Compound  Symmetry  System  Functional  Result
TiPtSe2Te2  -  sheet, uniaxial Δa/a_0 = +1%, with a the shortest lattice vector  PET-OMAD-S (machine-learned potential)  strain energy 0.521 meV/atom; uniaxial membrane stress (negative in compression) 0.456 N/m
Au3Ag5  #6  +2% [100] uniaxial strain  EAM (force field)  strain energy 1.406 meV/atom; uniaxial stress σ (positive in tension) 1.304 GPa